Computed values

| Crystal | Symmetry | Theory | Remark | Result |
|---|---|---|---|---|
| CsCl-type HfOs | - | r2SCAN with spin–orbit coupling | The undoped crystal's own electrons and holes change the coefficient by 10 μV/K or more up to 10²¹ per cm³ at 300 K, up to 10²¹ at 600 K and up to 10²¹ at 900 K, and the second set's often at heavier doping and lower temperature too. Those values hang on the overlap, and on giving electrons and holes the same relaxation time. HSE06 gives these bands no gap | undoped conductivity over relaxation time (300 K) 270 ×10¹⁸ per Ω m s; undoped conductivity over relaxation time (600 K) 280 ×10¹⁸ per Ω m s; undoped conductivity over relaxation time (900 K) 280 ×10¹⁸ per Ω m s |
| RuPS | P21/c | HSE06 with spin–orbit coupling | - | undoped conductivity over relaxation time (best conducting, 600 K) 0.00011 ×10¹⁸ per Ω m s; undoped conductivity over relaxation time (best conducting, 900 K) 0.010 ×10¹⁸ per Ω m s; undoped conductivity over relaxation time (second, 600 K) 4e-05 ×10¹⁸ per Ω m s; undoped conductivity over relaxation time (second, 900 K) 0.0043 ×10¹⁸ per Ω m s; undoped conductivity over relaxation time (third, 600 K) 3.5e-05 ×10¹⁸ per Ω m s; undoped conductivity over relaxation time (third, 900 K) 0.0042 ×10¹⁸ per Ω m s |
| Rh6Sn5B2 | P-62m | HSE06 with spin–orbit coupling | - | undoped conductivity over relaxation time (300 K) 260 ×10¹⁸ per Ω m s; undoped conductivity over relaxation time (600 K) 270 ×10¹⁸ per Ω m s; undoped conductivity over relaxation time (900 K) 270 ×10¹⁸ per Ω m s |
| LaAs2P | Pm | HSE06 with spin–orbit coupling | - | undoped conductivity over relaxation time (third, 300 K) 0.33 ×10¹⁸ per Ω m s; undoped conductivity over relaxation time (third, 600 K) 0.93 ×10¹⁸ per Ω m s; undoped conductivity over relaxation time (third, 900 K) 1.9 ×10¹⁸ per Ω m s |
| YCuW2O8 | P-1 | r2SCAN with spin–orbit coupling | The undoped crystal's own electrons and holes change the coefficient by 10 μV/K or more up to 10¹⁸ per cm³ at 900 K, and the second set's often at heavier doping and lower temperature too. Those values hang on the gap, and on giving electrons and holes the same relaxation time. r2SCAN usually makes a gap too narrow. HSE06 gives these bands a gap of 2.35 eV | undoped conductivity over relaxation time (600 K) 3.3e-05 ×10¹⁸ per Ω m s; undoped conductivity over relaxation time (900 K) 0.0034 ×10¹⁸ per Ω m s |
| alpha-AuSe | - | r2SCAN with spin–orbit coupling | The undoped crystal's own electrons and holes change the coefficient by 10 μV/K or more up to 10²¹ per cm³ at 300 K, up to 10²¹ at 600 K and up to 10²¹ at 900 K, and the second set's often at heavier doping and lower temperature too. Those values, of which some even have their sign reversed, hang on the overlap, and on giving electrons and holes the same relaxation time. r2SCAN can close a real gap. HSE06 gives these bands no gap | undoped conductivity over relaxation time (300 K) 62 ×10¹⁸ per Ω m s; undoped conductivity over relaxation time (600 K) 63 ×10¹⁸ per Ω m s; undoped conductivity over relaxation time (900 K) 66 ×10¹⁸ per Ω m s |
| GeAsSe | Pnna | r2SCAN with spin–orbit coupling | - | undoped conductivity over relaxation time (900 K) 0.00025 ×10¹⁸ per Ω m s |
| AgGe2As3 | Cc | HSE06 with spin–orbit coupling | - | undoped conductivity over relaxation time (300 K) 5.3 ×10¹⁸ per Ω m s; undoped conductivity over relaxation time (600 K) 8.3 ×10¹⁸ per Ω m s; undoped conductivity over relaxation time (900 K) 12 ×10¹⁸ per Ω m s |
| BaCa2Te3 | P-3m1 | r2SCAN with spin–orbit coupling | - | undoped conductivity over relaxation time (a, 900 K) 0.00059 ×10¹⁸ per Ω m s; undoped conductivity over relaxation time (c, 900 K) 0.00057 ×10¹⁸ per Ω m s |
| La2Ag2O2TeSe | P4mm | r2SCAN with spin–orbit coupling | - | undoped conductivity over relaxation time (a, 900 K) 0.00052 ×10¹⁸ per Ω m s; undoped conductivity over relaxation time (c, 900 K) 0.00031 ×10¹⁸ per Ω m s |
| CaAl2Ge2 | P-3m1 | HSE06 with spin–orbit coupling | - | undoped conductivity over relaxation time (a, 300 K) 11 ×10¹⁸ per Ω m s; undoped conductivity over relaxation time (a, 600 K) 17 ×10¹⁸ per Ω m s; undoped conductivity over relaxation time (a, 900 K) 25 ×10¹⁸ per Ω m s; undoped conductivity over relaxation time (c, 300 K) 3.9 ×10¹⁸ per Ω m s; undoped conductivity over relaxation time (c, 600 K) 6.4 ×10¹⁸ per Ω m s; undoped conductivity over relaxation time (c, 900 K) 10 ×10¹⁸ per Ω m s |
| CaBiCuS3 | P21/m | r2SCAN with spin–orbit coupling | The undoped crystal's own electrons and holes change the coefficient by 10 μV/K or more up to 10¹⁹ per cm³ at 600 K and up to 10²⁰ at 900 K, and the second set's often at heavier doping and lower temperature too. Those values, of which some even have their sign reversed, hang on the gap, and on giving electrons and holes the same relaxation time. r2SCAN usually makes a gap too narrow. HSE06 gives these bands a gap of 1.22 eV | undoped conductivity over relaxation time (best conducting, 300 K) 0.00019 ×10¹⁸ per Ω m s; undoped conductivity over relaxation time (best conducting, 600 K) 0.10 ×10¹⁸ per Ω m s; undoped conductivity over relaxation time (best conducting, 900 K) 0.89 ×10¹⁸ per Ω m s; undoped conductivity over relaxation time (second, 300 K) 4.3e-05 ×10¹⁸ per Ω m s; undoped conductivity over relaxation time (second, 600 K) 0.021 ×10¹⁸ per Ω m s; undoped conductivity over relaxation time (second, 900 K) 0.17 ×10¹⁸ per Ω m s |
| BiCuOSe | P4/nmm | r2SCAN with spin–orbit coupling | The undoped crystal's own electrons and holes change the coefficient by 10 μV/K or more up to 10¹⁸ per cm³ at 300 K, up to 10²⁰ at 600 K and up to 10²⁰ at 900 K, and the second set's often at heavier doping and lower temperature too. Those values, of which some even have their sign reversed, hang on the gap, and on giving electrons and holes the same relaxation time. r2SCAN usually makes a gap too narrow. HSE06 gives these bands a gap of 0.72 eV | undoped conductivity over relaxation time (300 K) 0.043 ×10¹⁸ per Ω m s; undoped conductivity over relaxation time (600 K) 0.96 ×10¹⁸ per Ω m s; undoped conductivity over relaxation time (900 K) 3.4 ×10¹⁸ per Ω m s |
| ordered Mg0.25Hg0.75Te | I-42m | HSE06 with spin–orbit coupling | - | undoped conductivity over relaxation time (a, 300 K) 3.7e-05 ×10¹⁸ per Ω m s; undoped conductivity over relaxation time (a, 600 K) 0.018 ×10¹⁸ per Ω m s; undoped conductivity over relaxation time (a, 900 K) 0.17 ×10¹⁸ per Ω m s; undoped conductivity over relaxation time (c, 300 K) 3.6e-05 ×10¹⁸ per Ω m s; undoped conductivity over relaxation time (c, 600 K) 0.017 ×10¹⁸ per Ω m s; undoped conductivity over relaxation time (c, 900 K) 0.16 ×10¹⁸ per Ω m s |
| Ba4Bi2O9 | P-1 | r2SCAN with spin–orbit coupling | The undoped crystal's own electrons and holes change the coefficient by 10 μV/K or more up to 10¹⁸ per cm³ at 900 K, and the second set's often at heavier doping and lower temperature too. Those values hang on the gap, and on giving electrons and holes the same relaxation time. r2SCAN usually makes a gap too narrow. HSE06 gives these bands a gap of 2.25 eV; The holes are so heavy that they may hop rather than move in bands, which the calculation assumes | undoped conductivity over relaxation time (best conducting, 900 K) 0.0030 ×10¹⁸ per Ω m s; undoped conductivity over relaxation time (second, 900 K) 0.0014 ×10¹⁸ per Ω m s; undoped conductivity over relaxation time (third, 900 K) 0.00073 ×10¹⁸ per Ω m s |
| GeSb2Te4 | Pbam | r2SCAN with spin–orbit coupling | The undoped crystal's own electrons and holes change the coefficient by 10 μV/K or more up to 10¹⁸ per cm³ at 300 K, up to 10²⁰ at 600 K and up to 10²⁰ at 900 K, and the second set's often at heavier doping and lower temperature too. Those values, of which some even have their sign reversed, hang on the gap, and on giving electrons and holes the same relaxation time. r2SCAN usually makes a gap too narrow. HSE06 gives these bands a gap of 0.38 eV | undoped conductivity over relaxation time (c, 300 K) 0.12 ×10¹⁸ per Ω m s; undoped conductivity over relaxation time (c, 600 K) 1.9 ×10¹⁸ per Ω m s; undoped conductivity over relaxation time (c, 900 K) 6.2 ×10¹⁸ per Ω m s |
| Bi8Te9 | R-3m | HSE06 with spin–orbit coupling | - | undoped conductivity over relaxation time (a, 300 K) 13 ×10¹⁸ per Ω m s; undoped conductivity over relaxation time (a, 600 K) 16 ×10¹⁸ per Ω m s; undoped conductivity over relaxation time (a, 900 K) 20 ×10¹⁸ per Ω m s |
| BiRe2O6 | C2/c | HSE06 with spin–orbit coupling | - | undoped conductivity over relaxation time (300 K) 92 ×10¹⁸ per Ω m s; undoped conductivity over relaxation time (600 K) 89 ×10¹⁸ per Ω m s; undoped conductivity over relaxation time (900 K) 86 ×10¹⁸ per Ω m s |
| Fe3Al2Si3 | P-1 | r2SCAN with spin–orbit coupling | The undoped crystal's own electrons and holes change the coefficient by 10 μV/K or more up to 10¹⁹ per cm³ at 600 K and up to 10²⁰ at 900 K, and the second set's often at heavier doping and lower temperature too. Those values hang on the gap, and on giving electrons and holes the same relaxation time. HSE06 gives these bands a gap of 1.00 eV | undoped conductivity over relaxation time (best conducting, 300 K) 0.0023 ×10¹⁸ per Ω m s; undoped conductivity over relaxation time (best conducting, 600 K) 0.34 ×10¹⁸ per Ω m s; undoped conductivity over relaxation time (best conducting, 900 K) 2.0 ×10¹⁸ per Ω m s; undoped conductivity over relaxation time (second, 300 K) 0.0021 ×10¹⁸ per Ω m s; undoped conductivity over relaxation time (second, 600 K) 0.33 ×10¹⁸ per Ω m s; undoped conductivity over relaxation time (second, 900 K) 1.7 ×10¹⁸ per Ω m s |
| Y2MgTe4 | C2/m | HSE06 with spin–orbit coupling | - | undoped conductivity over relaxation time (best conducting, 600 K) 4.1e-05 ×10¹⁸ per Ω m s; undoped conductivity over relaxation time (best conducting, 900 K) 0.0055 ×10¹⁸ per Ω m s; undoped conductivity over relaxation time (second, 600 K) 3.3e-05 ×10¹⁸ per Ω m s; undoped conductivity over relaxation time (second, 900 K) 0.0039 ×10¹⁸ per Ω m s; undoped conductivity over relaxation time (third, 600 K) 2.1e-05 ×10¹⁸ per Ω m s; undoped conductivity over relaxation time (third, 900 K) 0.0023 ×10¹⁸ per Ω m s |
| Sr2Pd3P3 | Immm | r2SCAN with spin–orbit coupling | The undoped crystal's own electrons and holes change the coefficient by 10 μV/K or more up to 10²¹ per cm³ at 300 K, up to 10²¹ at 600 K and up to 10²¹ at 900 K, and the second set's often at heavier doping and lower temperature too. Those values, of which some even have their sign reversed, hang on the overlap, and on giving electrons and holes the same relaxation time. r2SCAN can close a real gap. HSE06 gives these bands no gap | undoped conductivity over relaxation time (c, 300 K) 56 ×10¹⁸ per Ω m s; undoped conductivity over relaxation time (c, 600 K) 62 ×10¹⁸ per Ω m s; undoped conductivity over relaxation time (c, 900 K) 67 ×10¹⁸ per Ω m s |
| Ag3AsSe4 | I-42m | r2SCAN with spin–orbit coupling | The undoped crystal's own electrons and holes change the coefficient by 10 μV/K or more up to 10¹⁹ per cm³ at 300 K, up to 10²⁰ at 600 K and up to 10²⁰ at 900 K, and the second set's often at heavier doping and lower temperature too. Those values, of which some even have their sign reversed, hang on the gap, and on giving electrons and holes the same relaxation time. r2SCAN usually makes a gap too narrow. HSE06 gives these bands a gap of 0.56 eV | undoped conductivity over relaxation time (300 K) 0.45 ×10¹⁸ per Ω m s; undoped conductivity over relaxation time (600 K) 1.4 ×10¹⁸ per Ω m s; undoped conductivity over relaxation time (900 K) 3.2 ×10¹⁸ per Ω m s |
| MgIn2Te2Se2 | C2 | r2SCAN with spin–orbit coupling | - | undoped conductivity over relaxation time (best conducting, 900 K) 0.00087 ×10¹⁸ per Ω m s; undoped conductivity over relaxation time (second, 900 K) 0.00046 ×10¹⁸ per Ω m s; undoped conductivity over relaxation time (third, 900 K) 0.00045 ×10¹⁸ per Ω m s |
| Ba2CaGa2As4 | C2/m | r2SCAN with spin–orbit coupling | The undoped crystal's own electrons and holes change the coefficient by 10 μV/K or more up to 10¹⁸ per cm³ at 300 K, up to 10²⁰ at 600 K and up to 10²⁰ at 900 K, and the second set's often at heavier doping and lower temperature too. Those values, of which some even have their sign reversed, hang on the gap, and on giving electrons and holes the same relaxation time. r2SCAN usually makes a gap too narrow. HSE06 gives these bands a gap of 0.52 eV | undoped conductivity over relaxation time (third, 300 K) 0.014 ×10¹⁸ per Ω m s; undoped conductivity over relaxation time (third, 600 K) 0.27 ×10¹⁸ per Ω m s; undoped conductivity over relaxation time (third, 900 K) 0.83 ×10¹⁸ per Ω m s |